DFT results

Q: What does PBEsol give for Al2LaO6Y [P4/mmm] (ε_[001] = +0.8%, uniaxial)?
A: The lowest optical phonon frequency at Γ (imaginary shown as negative) is -165.3 cm⁻¹.

Task: estimate the PBE result for cubic perovskite strontium titanate.
Answer: lowest optical phonon frequency at Γ (imaginary shown as negative) -135.5 cm⁻¹

Q: What does SevenNet-l3i5+D3(BJ) (machine-learned potential) give for InScO3 [Cm]?
A: The lowest optical phonon frequency at Γ (imaginary shown as negative) is 54.58 cm⁻¹.

Q: What does PET-OMat-S (machine-learned potential) give for As3In5P2 [R3m]?
A: The lowest optical phonon frequency at Γ (imaginary shown as negative) is 33.28 cm⁻¹.

Task: estimate the PET-OMat-S (machine-learned potential) result for InTe [Fm-3m] (-1.2% biaxial strain in the (001) plane).
Answer: lowest optical phonon frequency at Γ (imaginary shown as negative) 47.20 cm⁻¹

Q: What does MACE-MPA-0+D3(BJ) (machine-learned potential) give for Lu3NbO7 [Cmcm]?
A: The lowest optical phonon frequency at Γ (imaginary shown as negative) is -95.43 cm⁻¹.

Task: estimate the MACE-MPA-0 (machine-learned potential) result for Mn3O12SrV4 [Im-3].
Answer: lowest optical phonon frequency at Γ (imaginary shown as negative) -269.1 cm⁻¹

Task: estimate the PBE result for CuAu-ordered Ga2PAs [P-4m2] (+1% biaxial strain in the (001) plane).
Answer: lowest optical phonon frequency at Γ (imaginary shown as negative) 90.15 cm⁻¹

Task: estimate the PET-OMat-S (machine-learned potential) result for Ga [Cmce] (at 2 GPa).
Answer: lowest optical phonon frequency at Γ (imaginary shown as negative) 68.37 cm⁻¹

Q: What does PBE give for Pt2Si3 [P6_3/mmc] ((0001) plane strained biaxially by -0.75%)?
A: The lowest optical phonon frequency at Γ (imaginary shown as negative) is -26.09 cm⁻¹.

Task: estimate the PBEsol result for L10 GaMn.
Answer: lowest optical phonon frequency at Γ (imaginary shown as negative) 197.7 cm⁻¹

Q: What does LDA give for AlAs3Ga2 [P3m1]?
A: The lowest optical phonon frequency at Γ (imaginary shown as negative) is 56.06 cm⁻¹.

Task: estimate the r2SCAN result for HgSTeZn [R3m] (at 6 GPa).
Answer: lowest optical phonon frequency at Γ (imaginary shown as negative) 24.47 cm⁻¹

Task: estimate the PET-OMat-S (machine-learned potential) result for hexagonal lanthanum oxysulfide ((11-20) plane strained biaxially by -1.2%).
Answer: lowest optical phonon frequency at Γ (imaginary shown as negative) 100.0 cm⁻¹

Q: What does LDA give for In4As3P [P-43m] (remark: doubtful)?
A: The lowest optical phonon frequency at Γ (imaginary shown as negative) is 51.99 cm⁻¹.

Task: estimate the PBE result for Cd6S3SeTe2 [P31m].
Answer: lowest optical phonon frequency at Γ (imaginary shown as negative) 34.95 cm⁻¹